Calculated properties

Calculations on the 30 In atoms in amorphous In-Ga-Zn oxide (In:Ga:Zn = 5:1:6) (defect-free, quenched sample 6) with DFT (r2SCAN) (remark: not checked against measurements; a learned potential made the glass) yield an average initial-state In 1s binding energy shift of the 17 atoms coordinated by 5 O, relative to the average over all In atoms of 0.12 eV and an average initial-state In 1s binding energy shift of the 13 atoms coordinated by 6 O, relative to the average over all In atoms of -0.16 eV.